formula  system  functional  remark  energetically favored charge state with the Fermi level at the top of the valence band of amorphous Al₂O₃ [e]  equilibrium defect charge in the n-type limit, E_F = E_C of amorphous Al₂O₃ [e]
oxygen vacancy near the a-Al₂O₃/a-SiO₂ interface  2.6 Å deep in the a-Al₂O₃ layer measured from interface 1, bonded to 3 Al  r2SCAN  one site in one model; shallow levels aren't counted; a nearby site is lower; a lower state of another sort isn't counted; a lower structure may be missing  2  0.00